Simulation summary

| Crystal | Symmetry | Theory | Remark | Magnetization M [μB per atom] |
|---|---|---|---|---|
| Cr1 O4 Ti1 | Pmmm | r²SCAN+U | the magnetic order is undecided | 0.33 |
| B4 K1 Pd4 | I4/m | GGA-PBE | - | 0.00 |
| H6 La2 Mo1 | Fm-3m | r²SCANh | - | 0.00 |
| Hf6Co16Si7 | Fm-3m | r²SCAN | - | 0.00 |
| Ba1 La1 Mo1 O6 Ti1 | C2/m | r²SCAN | - | 0.00 |
| SiClF3 (chlorotrifluorosilane) | R3m | r²SCAN+rVV10 | - | 0.00 |
| Ca2 O6 Re1 Tc1 | R-3 | r²SCAN | - | 0.00 |
| As6 Lu4 Pt7 | Im-3m | r²SCAN | - | 0.00 |